We ran r2SCAN on CaYPtCu (F-43m) and found that its avg. Bader charge (Ca) is 1.31 e, its avg. Bader charge (Y) is 1.65 e, its avg. Bader charge (Pt) is -2.01 e and its avg. Bader charge (Cu) is -0.96 e.
When monoclinic Sr2PuHfO6 (C2/m) is calculated with r2SCAN, the Pu magnetic moment is 3.54 μB.
When rhombohedral SrCa2(PO4)2 (R-3m) is calculated with r2SCAN, the mean atomic volume is 11.8 A^3/atom.
We ran r2SCAN on orthorhombic La2Pt9Al16 (Immm) and found that its theoretical Eg^SOC is 0.00 eV.
When monoclinic SrBiAlS4 (P2_1/m) is calculated with r²SCAN+rVV10 shifted to the HSE06 gap, the n(0) is 2.60, the high-frequency dielectric constant is 6.77, the n at 589 nm is 2.83, the long-wavelength birefringence is 0.144, the birefringence at a wavelength of 589 nm is 0.123 and the photon energy hν at the 1 per micron onset of direct absorption is 2.74 eV.
When orthorhombic Ca3Ni4Si4 (Immm) is calculated with r2SCAN, the mean atomic volume is 17.1 A^3/atom.
When tetragonal Zr2WSi2 (P4/mbm) is calculated with r2SCAN, the EFG Vzz (Si) is 2.03 ×10²¹ V/m² and the EFG asymmetry parameter η at the Si site is 0.17.
We ran r²SCAN+rVV10 on triclinic C12H11Cl2HgNOS (P-1) and found that its energy separation ΔE to the next valence band is 0.25 eV.
When La3Ta2N5S2 (I4/mmm) is calculated with r2SCAN, the ab-plane hole mass is 0.74 m0.
When orthorhombic TiFeSn (Pnma) is calculated with r2SCAN, the avg. Bader charge (Ti) is 1.11 e, the avg. Bader charge (Fe) is -0.35 e and the avg. Bader charge (Sn) is -0.76 e.
When TlBiCo2Cl8 (R-3) is calculated with HSE06, the largest unsigned sphere-projected magnetic moment among cobalt sites is 2.56 μB.
When orthorhombic TiTa5Fe6 (Immm) is calculated with r2SCAN, the Ti magnetic moment is -0.62 μB.
We ran r2SCAN on Fe5C2 (C2/c) and found that its ρλ along the worst axis is 19.4 ×10⁻¹⁶ Ω m² and its current spin polarization is 36 %.
We ran r²SCAN+U+rVV10 on triclinic CuOs2F12 (P-1) and found that its E_f is -1.96 eV/atom.
We ran r²SCAN+rVV10 on triclinic C22H18Ag4N4O8 (P-1) and found that its ∂Eg/∂p is -32.5 meV/GPa, its theoretical band-gap deformation potential dE_g/d ln V is 0.91 eV, its theoretical dE_g^dir/d ln V is 0.88 eV and its incompressibility K is 28.1 GPa.
We ran r2SCAN on V6WRu5 (Cmmm) and found that its N(EF) with SOC is 0.90 per eV per atom and its cohesive energy Ec including the spin-orbit interaction is 5.78 eV/atom.